{"formula": "wurtzite CoO(0001) with 5.7 bridging OH per nm² (a model of native cobalt oxide)", "case": "reaction pyridine → C5H4N* + H* (by C-H scission), 1.40 nm² cell", "xc": "rev-vdW-DF2//r2SCAN+rVV10", "remark": "r2SCAN+rVV10 missed its lab check on barriers; a lower path may exist; includes a rearrangement of the surface; other bonds change too; this method nearly closes the oxide's gap", "activation barrier relative to the adsorbed state [eV]": 0.93}
{"formula": "amorphous multicomponent oxide with In, Ga and Zn cations in a mole ratio of 3:1:2", "case": "O atom (bonded to 1 In, 1 Ga and 1 Zn; 3.44 Å from the defect) at an O vacancy holding one H (charge -1; as H on metal; the missing O was bonded to 2 In and 2 Zn; nearest metals In at 1.3 Å, In at 1.7 Å, In at 2.8 Å, Zn at 3.8 Å and Ga at 3.8 Å)", "xc": "LAK on r2SCAN geometries", "remark": "such values missed their lab check; a learned potential made the glass; metals trap two of the electrons, and in HSE06 such forms are almost never as stable as charge +1", "C_Q (e²qQ/h) of ¹⁷O [MHz]": 5.53}
{"formula": "TeF + F channel of gas-phase TeF2 dissociation", "xc": "CCSD(T)//ωB97X-D3(BJ)", "remark": "not checked against measurements", "bond dissociation energy at 0 K [eV]": 3.70}
{"formula": "zinc-blende InP", "case": "K incorporated on the In sublattice (KIn)", "xc": "HSE06", "remark": "a charge may not be stable; not converged with the cell's size", "(0/1-) level relative to the valence band maximum [eV]": 0.70, "(0/1-) level's depth below the conduction band minimum [eV]": 0.72, "(1-/2-) level relative to the valence band maximum [eV]": 0.93, "(1-/2-) level's depth below the conduction band minimum [eV]": 0.49}
{"formula": "2H-MoS2", "sg": "P63/mmc", "case": "interstitial N (N_i)", "xc": "HSE06", "remark": "a lower state may be missing; this method missed its lab check", "highest stable charge state [e]": 0.00, "lowest stable charge state [e]": -1}
{"formula": "reaction Ru(CH2CHCHCH2)(PhEt)* + O* → Ru(CH2CHCCH2)(PhEt)* + OH* on Ru(10-15)", "case": "PhEt: ethylbenzene", "xc": "r2SCAN+rVV10//rev-vdW-DF2", "remark": "the same calculation in rev-vdW-DF2 missed its lab check", "reaction barrier referenced to the separately adsorbed reactants [eV]": 2.26}
{"formula": "the reaction acac* + HCOOH* → Hacac* + HCOO* on Mo(321)", "case": "Hacac: acetylacetone (enol), acac: acetylacetonate", "xc": "rev-vdW-DF2", "remark": "this method missed its lab check; the barrier may be too low, as DFT didn't follow the whole path", "reaction barrier referenced to the separately adsorbed reactants [eV]": 0.95}
{"formula": "missing oxygen atom in amorphous In-Ga-Zn oxide with In, Ga and Zn in the atomic ratio 1:1:2", "case": "mean over sites", "xc": "HSE06", "remark": "a learned potential made the glass; not checked against measurements; the RPA puts such levels lower in energy; some of its traps are shallow in r2SCAN, and may ionise in a larger cell", "(2+/0) level's depth below the conduction band minimum [eV]": 0.05, "trap depth below EC of the (+2/0) level, after any downhill migration hop in each charge state [eV]": -0.03, "E_CBM − E(+2/0) with both charge states at the same site [eV]": 0.13}
{"formula": "D022 TaNi3", "sg": "I4/mmm", "xc": "PBEsol", "remark": "not checked against measurements", "resistivity–mean free path product for transport along a, constant-λ approximation [×10⁻¹⁶ Ω m²]": 12.3, "(ρ₀λ)_c, constant mean free path [×10⁻¹⁶ Ω m²]": 15.8, "product of bulk resistivity and electron mean free path, averaged over current directions, with constant mean free path [×10⁻¹⁶ Ω m²]": 13.3}
{"formula": "amorphous In-Ga-Zn oxide (In:Ga:Zn = 4:1:1)", "case": "O atom (bonded to 4 In at 2.10 to 2.29 Å), defect-free, quenched sample 4", "xc": "r2SCAN with semicore states", "remark": "such values missed their lab check; a learned potential made the glass; the sign means little, as η is near 1", "C_Q (e²qQ/h) of ¹⁷O [MHz]": -1.96}
{"formula": "gas-phase reaction Si2H6 → SiH2(SiH3) + H", "xc": "a collision-limit estimate on PBE0-D3(BJ)", "remark": "not checked against measurements", "log₁₀ of the upper-bound high-pressure-limit rate coefficient in s⁻¹ at 200 °C": -21.5, "log₁₀ of the upper-bound high-pressure-limit rate coefficient in s⁻¹ at 300 °C": -14.6, "log₁₀ of the upper-bound high-pressure-limit rate coefficient in s⁻¹ at 400 °C": -9.8}
{"formula": "zinc-blende AlP", "case": "F incorporated on the P sublattice (FP)", "xc": "DD-RSH-CAM", "remark": "a further charge may be stable", "highest stable charge state [e]": 2, "lowest stable charge state [e]": 0.00}
{"formula": "bare monoclinic ZrO2(-111) substrate", "case": "ordered monolayer of the carboxylic acid C9H18O2 (R-COOH → RCOO* + H*, R = octyl, H* on a surface anion), 4.51 molecules per nm², 2 per cell", "xc": "BEEF-vdW on rev-vdW-DF2 geometries", "remark": "this kind of calculation missed its lab check; such changes were mostly too negative", "work function change upon coating (vacuum level shift, no band bending) [eV]": -1.23}
{"formula": "the aqueous equilibrium [Mn(H2O)6]²⁺ + HO2⁻ ⇌ [Mn(HO2)(H2O)5]⁺ + H2O", "case": "ligand, in any protonation state: peroxide", "xc": "LC-ωPBE-D3(BJ)/SMD//B3LYP-D4 with no outer waters", "remark": "the same calculation in ωB97M-V/SMD missed its lab check; the method's mean absolute error on like measurements is 8.8 log units", "log10 of the stability constant at 25 °C": 9.0}
{"formula": "rupture of the Si–O bond of Si(OH)3-OSiH3 (a molecular model of SiO2) on attack by acetic acid in water", "case": "3 further explicit waters, etchant at 1 mol/L, an alternative to the lowest path found, associative path", "xc": "PBE0-D3(BJ)/SMD//B3LYP-D4", "remark": "this method missed its lab check", "effective activation Gibbs energy at 25 °C (maximum rise above the lowest preceding minimum, reactants included) [kJ/mol]": 83.6}
{"formula": "amorphous InGaZnO4 of low density (4.75 g/cm³)", "case": "In atom (bonded to 5 O; 3.65 Å from the defect) at an O vacancy (charge 0; the missing O was bonded to 1 In, 1 Ga and 1 Zn; nearest metals In at 1.6 Å, Ga at 1.7 Å, Zn at 1.8 Å, In at 3.7 Å and Zn at 4.0 Å)", "xc": "HSE06 on r2SCAN geometries", "remark": "such values missed their lab check, which had only other elements; a learned potential made the glass", "¹¹⁵In quadrupole coupling C_Q (eQV_zz/h) [MHz]": -160}
{"formula": "SiH3Cl adsorbed on Si-terminated NiSi2(111) precovered with 3.3 (EtCp) per nm²", "case": "1.54 nm² cell", "xc": "rev-vdW-DF2", "remark": "this method missed its lab check on clean surfaces; the layer has a lower arrangement that the search missed; the search may have missed a lower arrangement of the layer; the clean surface's cell may differ in width", "ΔΔE_ads vs. clean surface (positive = weaker binding) [eV]": -0.04}
{"formula": "SiF3-NHSiH3 + 2 HF reaction in water (Si–N cleavage, silicon nitride cluster model)", "case": "3 further explicit waters, etchant at 1 mol/L, its parts already together, associative path", "xc": "PBE0-D3(BJ)/SMD//B3LYP-D4", "remark": "this method missed its lab check; no saddle was found, so a constrained structure stands in for it", "free energy of the Si–N bond-breaking transition state TS4 relative to the isolated reactants at 25 °C [kJ/mol]": -15.5}
{"formula": "H-Si(110) surface with each top Si atom singly terminated", "case": "etch step (*Si)(*SiH)2SiF + HF(g) + NH3(g) → (*Si)(*SiH)SiF2 + *SiH2 + NH3(g) (HF breaking the Si-Si chain bond, with NH3 as the proton's relay), 1.25 nm² cell", "xc": "r2SCAN+rVV10", "remark": "its k-points omit Γ, so the gap may be too wide", "E_HOMO (slab, before reaction, vs. vacuum) [eV]": -5.45, "pre-reaction lowest unoccupied energy level of the slab with respect to vacuum [eV]": -3.37, "highest occupied eigenvalue of the reacted slab, referenced to the vacuum level, with no gas-phase products present [eV]": -5.50, "E_LUMO of the reacted slab (E_vac = 0, any gas product removed) [eV]": -3.45}
{"formula": "α-PbO2-type (TiO2)_8 cell with 2 × Nd_Ti and 1 × V_O", "case": "lowest arrangement found, stress-free", "xc": "LDA", "remark": "the same calculation in r2SCAN+rVV10 missed its lab check; the rutile cell is partly reconstructed; the α-PbO2-type cell is probably only metastable; the α-PbO2-type cell is partly reconstructed; these methods wrongly put other TiO2 phases below rutile; the α-PbO2-type cell's phonons weren't tested", "energy relative to rutile [meV per formula unit]": -192.4}
{"formula": "gaseous SbHCl", "case": "name: chlorohydridoantimony", "xc": "ωB97M-V without VV10//ωB97X-D3(BJ)", "dipole moment μ [D]": 2.22}
{"formula": "gas-phase dissociation AlH(NHtBu) → AlH + NHtBu", "xc": "CCSD(T)//ωB97X-D3(BJ)", "remark": "not checked against measurements", "bond dissociation energy at 0 K [eV]": 2.81}
{"formula": "a-InGaO (In:Ga = 1:1)", "case": "O atom (bonded to 2 In and 1 Ga; 3.02 Å from the defect) at an O vacancy holding one H (charge -1; as H on metal; the missing O was bonded to 2 In and 1 Ga; nearest metals Ga at 1.7 Å, In at 2.3 Å, In at 2.4 Å, Ga at 3.1 Å and In at 3.2 Å)", "xc": "HSE06 on r2SCAN geometries", "remark": "such values missed their lab check; a learned potential made the glass; metals trap two of the electrons, and in HSE06 such forms are almost never as stable as charge +1", "C_Q (e²qQ/h) of ¹⁷O [MHz]": 6.03}
{"formula": "otherwise hydrogen-covered Si0.5Ge0.5(001)-(2×1) surface, epitaxially strained to the Si lattice parameter (−2.0%)", "case": "reaction SiH2Cl2(g) → SiH2Cl* + Cl* (dissociative adsorption) at the two atoms of one dimer (bare Ge and bare Ge), 2.36 nm² cell", "xc": "r2SCAN+rVV10", "remark": "one random arrangement of the alloy", "Si-Ge internuclear distance across the new bond in the optimized product structure [Å]": 2.37, "Cl-Ge internuclear distance across the new bond in the optimized product structure [Å]": 2.19}
{"formula": "hydroxylated α-Al2O3(0001), with 15.3 bridging OH per nm²", "case": "reaction O-H* + Mo(NtBu)2(NMe2)2 → O-Mo(NtBu)2(NMe2)* + HNMe2 (first ligand exchange), 1.37 nm² cell", "xc": "transition-state theory on rev-vdW-DF2//r2SCAN+rVV10", "remark": "r2SCAN+rVV10 missed its lab check on barriers", "log10 of the rate constant in s⁻¹ from the adsorbed state at 100 °C": 2.4, "log10 of the rate constant in s⁻¹ from the adsorbed state at 200 °C": 4.3, "log10 of the rate constant in s⁻¹ from the adsorbed state at 300 °C": 5.5, "log10 of the rate constant in s⁻¹ from the adsorbed state at 400 °C": 6.4}
{"formula": "gas-phase reaction Ir(C5Me5)(CO)2 + H2 → IrH(CO)2 + C5Me5H", "xc": "transition-state theory on r2SCAN-D4//PBE0-D3(BJ)", "remark": "not checked against measurements; the saddle lies below the separated products; oxidative addition wasn't searched", "log10 of the pseudo-first-order rate constant in s⁻¹ at 100 Pa of co-reactant and 200 °C": -12.6, "log10 of the pseudo-first-order rate constant in s⁻¹ at 100 Pa of co-reactant and 300 °C": -8.6, "log10 of the pseudo-first-order rate constant in s⁻¹ at 100 Pa of co-reactant and 400 °C": -6.7}
{"formula": "monoclinic HfO2", "sg": "P21/c", "case": "Cr migration by the interstitial mechanism, path: the lowest for long-range travel along one line, charge +3", "xc": "r2SCAN", "remark": "not checked against measurements", "diffusion energy barrier [eV]": 2.59}
{"formula": "amorphous multicomponent oxide with In, Ga and Zn cations in a mole ratio of 1:3:2", "case": "Zn atom (with a share of the trapped electrons; neighbours O at 1.88, 2.01 and 2.14 Å; nearest metal Ga at 2.44 Å; 1.4 Å from the defect) at an O vacancy (charge 0; the missing O was bonded to 1 Ga and 3 Zn; nearest metals Zn at 1.4 Å, Ga at 1.6 Å, Zn at 2.0 Å, Zn at 2.0 Å and Ga at 3.1 Å)", "xc": "r2SCAN", "remark": "such values missed their lab check; a learned potential made the glass", "electric quadrupole interaction constant C_Q(⁶⁷Zn) [MHz]": 25.0, "EFG asymmetry parameter η": 0.77}
{"formula": "amorphous SiO2 with 4.1 OH/nm²", "case": "reaction O-H* + Ru(cymene)(chd) → O-Ru(cymene)(chd·H)* (Ru(cymene)(chd) = (1,3-cyclohexadiene)(p-cymene)ruthenium) at a full inhibitor layer of (dimethylamino)trimethylsilane (bound by SiMe3(NMe2) + H* → SiC3H9* + C2H7N; 2.8 per nm²), less one molecule per cell,, 1.45 nm² cell", "xc": "HSE06-D3(BJ)//r2SCAN+rVV10", "remark": "not checked against measurements; an unconfirmed saddle; one patch of a glass that a learned potential made; the slab has a lower form", "ETS relative to the separated reactants [eV]": 0.39, "activation barrier relative to the adsorbed state [eV]": 1.35, "shift of the transition-state energy by the inhibitor, inhibited less uninhibited surface, each at its best site [eV]": 1.05}
{"formula": "Ge", "sg": "Fd-3m", "case": "ordered alloy with tin at a site fraction x = 1/2 on the germanium sublattice, neutral GeSn cell of symmetry F-43m, in tension along [111], other stresses relaxed", "xc": "PBEsol", "true stress at 15% elongation [GPa]": 9.78, "true stress at 17.5% elongation [GPa]": 10.1, "true stress at 20% elongation [GPa]": 10.2, "true stress at 22.5% elongation [GPa]": 10.1, "true stress at 25% elongation [GPa]": 9.96}
{"formula": "gaseous TeCl(NMe2)", "case": "name: chloro(dimethylamido)tellurium", "xc": "ωB97M-V//ωB97X-D3(BJ)", "remark": "not checked against measurements; spin-contaminated", "E(neutral) − E(anion) at the anion's equilibrium geometry [eV]": 3.05}
{"formula": "polar orthorhombic (Pca21) ZrO2 with Y on 6.25% of the cation sites and compensating vacancies on 1.56% of the O sites", "case": "(001) film at -3% biaxial strain, one quasi-random Zr30Y2O63 cell, single domain, axis 1 the long one and 3 along the polarization as counted from fluorite", "xc": "r2SCAN+rVV10", "remark": "functionals disagree widely", "frozen-ion piezoelectric stress coefficient e33 [C/m²]": 0.67, "e33 − e33^(0), with e33^(0) the clamped-ion term [C/m²]": -1.31}